First-principles data

SSbU (space group P4/nmm, no. 129), Ti_U center, sublattice concentration 1/8; LDA; density of states within about 0.4 eV of the Fermi level: 1.760 states/eV per atom; spin polarisation near the Fermi level: 66.39 %; net spin moment of the cell: 16.38 μB; largest spin moment on one atom: 1.919 μB
PtPd3Cu3 intermetallic (space group R-3, no. 148), Pd_Pt^0 center, cell size N_atoms = 28; r²SCAN+SOC; density of states within about 0.4 eV of the Fermi level: 0.845 states/eV per atom
Y2Ni3TiGe4 (space group P-4m2), Mn substituting for Ni (8-fold site), 1 in 12; HSE12s; density of states within about 0.4 eV of the Fermi level: 0.358 states/eV per atom
ScPd6Sb (scandium palladium antimonide) (space group P4/mmm, no. 123); PBEsol; density of states within about 0.4 eV of the Fermi level: 0.417 states/eV per atom
BaPt4Pd8 intermetallic (space group C2/m, no. 12), Ar_i^0 center, cell size N_atoms = 26; r²SCAN+SOC; density of states within about 0.4 eV of the Fermi level: 1.033 states/eV per atom
ClHSc (space group R-3m, no. 166), Cl_i^0 center, cell size N_atoms = 24; r²SCAN+D3(BJ)-ATM; density of states within about 0.4 eV of the Fermi level: 0.319 states/eV per atom
Y6RuIn2 intermetallic (space group P-62m, no. 189), In_Y^0 center (13-fold site), cell size N_atoms = 54; HSE06; density of states within about 0.4 eV of the Fermi level: 0.784 states/eV per atom
ScTaFe4 intermetallic (space group F-43m, no. 216), Hf_Ta center, sublattice concentration 1/4; AM05; density of states within about 0.4 eV of the Fermi level: 0.871 states/eV per atom; spin polarisation near the Fermi level: -4.22 %; largest spin moment on one atom: 1.877 μB
RhPt2Zn4 intermetallic (space group I4/mmm, no. 139), Al_Zn center, doped with 25% aluminum; HSE06; density of states within about 0.4 eV of the Fermi level: 0.204 states/eV per atom
LiVO2 (space group I41/amd), neutral Li interstitial, 32-atom cell; r2SCAN; density of states within about 0.4 eV of the Fermi level: 0.377 states/eV per atom; net spin moment of the cell: 0.001 μB; largest spin moment on one atom: 1.652 μB
Ir3PtGe4 (iridium platinum germanide) (space group Pm, no. 6), Sb_Ge center (next to 4 Ir and 2 Pt), sublattice concentration 1/16; HSE06; density of states within about 0.4 eV of the Fermi level: 0.190 states/eV per atom
TaNb7N12 (tantalum niobium nitride) (space group Pm, no. 6); r²SCAN+SOC (remark: doubtful: the cells may differ in a second way, such as a distortion that only some of them made, so their differences needn't come from the stated change); density of states within about 0.4 eV of the Fermi level: 0.269 states/eV per atom
Co2AlSi2 (cobalt aluminum silicide) (space group P-3m1, no. 164), Pt_Al center, sublattice concentration 1/6; r²SCAN+rVV10; density of states within about 0.4 eV of the Fermi level: 0.423 states/eV per atom
GeN3Ti4 (space group P63/mmc, no. 194), C_N center (site 1 of 2), doped with 5.56% carbon; HSE06; density of states within about 0.4 eV of the Fermi level: 0.346 states/eV per atom
Ge3Ni8Si (space group Imm2, no. 44); HSE06; density of states within about 0.4 eV of the Fermi level: 0.383 states/eV per atom
Au2CuIn2Sn (space group P-4m2), Pd substituting for Cu, 1 in 4; HSE06; density of states within about 0.4 eV of the Fermi level: 0.324 states/eV per atom
Zr3N (zirconium nitride) (space group R-3c, no. 167), B_i^0 center, cell size N_atoms = 32; HISS; density of states within about 0.4 eV of the Fermi level: 0.471 states/eV per atom
Zr4PtSi (space group P4/mcc), Ta substituting for Zr, 6.25% Ta; HSE06; density of states within about 0.4 eV of the Fermi level: 0.701 states/eV per atom
ZnPt17Si9 (zinc platinum silicide) (space group Cm, no. 8); TM; density of states within about 0.4 eV of the Fermi level: 0.136 states/eV per atom
Y12Ni6Sn intermetallic (space group Im-3, no. 204); r²SCAN-L; density of states within about 0.4 eV of the Fermi level: 0.839 states/eV per atom
YScB4 (space group P6/mmm), Hf substituting for Y, 1 in 9; vdW-DF3-opt2; density of states within about 0.4 eV of the Fermi level: 0.307 states/eV per atom
La2Ru3Ni intermetallic (space group R-3m, no. 166), Hf_La center, sublattice concentration 1/8; r2SCAN; density of states within about 0.4 eV of the Fermi level: 0.865 states/eV per atom
TiRu2Si (space group Fm-3m); optB86b-vdW; density of states within about 0.4 eV of the Fermi level: 0.068 states/eV per atom
Ti5Te8 (titanium telluride) (space group C2/m, no. 12), V_Ti^0 center (8-fold site), cell size N_atoms = 26; HSE06; density of states within about 0.4 eV of the Fermi level: 0.467 states/eV per atom